We ran DD-r2SCANH with spin-orbit coupling on alpha-quartz-type GaAsO4 (space group P3121) and found that its computed band gap is 7.46 eV.

We ran r2SCAN+rVV10 on ScMgB (space group P-3m1, no. 164) and found that its formation energy is -0.45 eV per atom.

We ran a hydrogen-like model (on r2SCAN's band mass) on Br<sub>O</sub> in Bi<sub>2</sub>O<sub>2</sub>S (bismuth oxysulfide) (space group Pnnm, no. 58) (remark: a hydrogen-like estimate) and found that its defect's donor level by HSE06, below the conduction-band bottom is 0.00 eV and its defect's deepest level by HSE06, from the nearer band edge is 0.00 eV.

When the (11-1) facet of CuIn<sub>3</sub>Al<sub>8</sub>Sb<sub>12</sub> (space group P1, no. 1) is calculated with r2SCAN+rVV10, the surface energy is 0.72 J/m².

We ran r2SCAN meta-GGA on Ta<sub>2</sub>V<sub>3</sub>Co (space group R-3m, no. 166) (spin-unpolarized) and found that its density is 11.12 g/cm³, its cohesive energy is 5.93 eV/atom and its states at Fermi level is 1.173 per eV per atom.

When the (101) surface of HgInAlSe4 (space group I-4) is calculated with r2SCAN+rVV10 (remark: may be polar), the surface energy is 0.50 J/m².

When K<sub>2</sub>ZrI<sub>6</sub> (space group R-3, no. 148) is calculated with HSE06 hybrid DFT, the computed least direct gap is 2.72 eV and the computed band gap with spin-orbit coupling is 2.41 eV.

When 2H-molybdenum diselenide is calculated with rev-vdW-DF2, the volume is 20.5 Å³ per atom.

When Tl<sub>4</sub>Si<sub>5</sub>O<sub>12</sub> (space group C2/c, no. 15) is calculated with r2SCAN meta-GGA, the magnetic moment is 0.00 μB per atom.

We ran the study of adsorption in BEEF-vdW (on RPBE's structures) on the (20-1) surface of Fe6BP (space group C2) and found that its spread of the adsorption energy of O over BEEF-vdW's ensemble is 0.23 eV.

We ran r2SCAN meta-GGA on the (210) surface of V2WOs (space group Fm-3m) and found that its work function is 4.27 eV.

When the (101) surface of PbLu2O2 (space group I4/mmm) is calculated with r2SCAN meta-GGA, the surface energy is 0.94 J/m².

We ran r2SCAN meta-GGA on the (11-20) facet of TaGe<sub>2</sub> (tantalum digermanide) (space group P6<sub>2</sub>22, no. 180) and found that its surface energy is 1.54 J/m².

We ran RPA, on RPBE's structures on the (0001) facet of Pt<sub>3</sub>Se<sub>4</sub> (space group R-3m, no. 166) and found that its adsorption energy of OH in the RPA is 1.17 eV, its adsorption energy of O in the RPA is 2.12 eV and its adsorption energy of O less that of OH in the RPA is 0.95 eV.

We ran r2SCAN meta-GGA on Ta<sub>4</sub>In (space group C2/m, no. 12) and found that its density is 14.92 g/cm³, its energy above competing phases is 53 meV/atom, its cohesive energy is 6.80 eV/atom and its states at Fermi level is 0.88 per eV per atom.

We ran RPA, on RPBE's structures on the (001) surface of TmOs2Si2 (space group I4/mmm) and found that its adsorption energy of CO in the RPA is -0.51 eV.

We ran r2SCAN, against HSE06's band edges on In<sub>Zr</sub> in o-zirconium(IV) nitride and found that its defect's donor level, below the conduction-band bottom is 1.78 eV, its defect's acceptor level, above the valence-band top is 0.20 eV and its defect's deepest level, from the nearer band edge is 0.20 eV.

We ran r2SCAN+rVV10 on the (210) facet of monoclinic zinc diarsenide and found that its surface energy is 0.64 J/m².

We ran r2SCAN meta-GGA on Ba3W2O9 (space group R-3c) and found that its electron self-trapping energy is 0.74 eV and its depth of the self-trapped electron's level is 1.97 eV.

We ran r2SCAN meta-GGA on La<sub>4</sub>CoBr<sub>5</sub> (space group C2/m, no. 12) and found that its bulk modulus is 20 GPa.

We ran r2SCAN+rVV10 on the (11-2) facet of Sc<sub>4</sub>Se<sub>5</sub>S (space group C2/m, no. 12) and found that its surface energy is 0.55 J/m².

When ZnInAsSe (space group R3m, no. 160) is calculated with HSE06 hybrid DFT, the complexity factor of the holes in HSE06 is 1.4, the hole mass in HSE06, in the lightest direction is 0.19 mₑ, the hole mass in HSE06, in the heaviest direction is 2.07 mₑ, the least vertical distance from the holes' band to the next, near its edge, in HSE06 is 0.19 eV, the assured complexity factor of the holes in HSE06 is 1.4 and the assured density-of-states mass of the holes in HSE06 is 0.35 mₑ.

We ran HSE06 hybrid DFT on Ba<sub>3</sub>SnN (space group P6<sub>3</sub>/mmc, no. 194) and found that its computed band gap is 0.00 eV.

When Zr<sub>3</sub>TiO<sub>8</sub> (space group I-42m, no. 121) is calculated with derived from HSE06, and from the study of self-trapping (r2SCAN, with the carrier's self-interaction removed), with any spin-orbit correction, the computed band gap, with any spin-orbit shift, less the depth of the self-trapped hole's level is 3.65 eV.

When Hg7Cd24PdTe32 (space group Cmm2) is calculated with r2SCAN+rVV10, the density is 6.26 g/cm³, the energy above competing phases is 30 meV/atom and the cohesive energy is 2.31 eV/atom.

We ran r2SCAN meta-GGA on CsCu3S2 (space group P-3m1) and found that its binding energy of a hydrogen-like donor is 208.4 meV, its orbital radius of a hydrogen-like donor is 5.4 Å and its static permittivity that screens a point charge is 6.5.

When MgHg4Te5 (space group I-4m2) is calculated with r2SCAN meta-GGA, the density is 6.92 g/cm³, the energy above competing phases is 6 meV/atom and the cohesive energy is 1.86 eV/atom.

When YPd2Si2 (space group I4/mmm) is calculated with r2SCAN meta-GGA, the volume is 17.0 Å³ per atom.

When a dilute Li solute in Co8Ir (space group I4/mmm) is calculated with r2SCAN meta-GGA, the heat of solution of Li is 0.28 eV, the heat of solution of Li at saturation is 1.07 eV and the change of volume by one atom of Li is -0.1 Å³.

When the (10-14) facet of Ti<sub>2</sub>CN (space group R-3m, no. 166) is calculated with r2SCAN meta-GGA (remark: on (10−14), N next to Ti, H to C and Ti), the barrier to splitting adsorbed NH3 in r2SCAN is 1.01 eV, the barrier to splitting gaseous NH3 in r2SCAN is 0.32 eV and the transition-state energy for splitting NH3 in r2SCAN is 0.323 eV.

When ZrB (zirconium monoboride) (space group R-3m, no. 166) is calculated with r2SCAN+D4, the volume is 13.8 Å³ per atom.

We ran r2SCAN+rVV10 on the (107) facet of BiOS (space group I4/mmm, no. 139) (remark: may be polar) and found that its surface energy is 0.69 J/m².